At the r2SCAN+U+rVV10 level, WOBr$_2$ (space group Immm) shows a magnetic moment per atom of 0.00 μB/atom.

At the vdW-DF3-opt2 level, Na$_2$CuAlP$_2$ (space group Ibam) shows a magnetic moment per atom of 0.00 μB/atom.

At the r2SCAN+U level, Sr$_2$MnTiO$_6$ (space group Fm$\bar{3}$m) shows an E$_f$ of -3.01 eV atom⁻¹.

According to r2SCAN, cristobalite-type BPO4 (space group I-4) has a density ρ of 2.79 g/cm³, a decomposition energy ΔE$_d$ (compound minus competing phases) of -185 meV atom⁻¹ and an E$_{coh}$ of 5.97 eV atom⁻¹. Experimentally, BPO4 (I-4) has a density of 2.804 g/cm³ (tetragonal, X-ray density, grown by chemical transport).

At the HSE06 level, Tl$_2$BaCr$_2$O$_8$ (space group R$\bar{3}$m) shows a theoretical bandgap energy of 3.33 eV.

According to r2SCAN+rVV10, KAu$_2$SbP$_2$ (space group C2/c) has an E$_f$ of -0.27 eV atom⁻¹.

At the r2SCAN level, Li$_2$MgRuH$_6$ (space group P$\bar{3}$1m) shows an E$_f$ of -0.44 eV atom⁻¹.

According to r2SCAN+U, CaMnO$_2$ (space group P4$_2$/mmc) has a density ρ of 4.28 g/cm³ and a decomposition energy ΔE$_d$ (compound minus competing phases) of 19 meV atom⁻¹.

At the r2SCAN level, MgZnSi$_2$O$_6$ (space group C2/c) shows an E$_f$ of -2.77 eV atom⁻¹.

At the r2SCAN level, Ba$_2$Ni$_3$ (space group P$\bar{3}$m1) shows a theoretical bandgap energy of 0.00 eV.

According to r2SCAN, KCoS$_2$ (space group C2/c) has a magnetic moment per atom of 0.13 μB/atom.

According to r2SCAN, BaLaCu$_2$O$_6$ (space group P4/mmm) has a magnetic moment per atom of 0.00 μB/atom.